DFT results

elementary step Al(Me-AMD)Cl* → AlCl* + Me-AMD* over the Al–Co-terminated (110) surface of CoAl, Me-amd: N,N'-dimethylacetamidinate by optB88-vdW//rev-vdW-DF2 (remark: this method puts whole depositions too far uphill) => ΔE of reaction with adsorbates at infinite separation 0.05 eV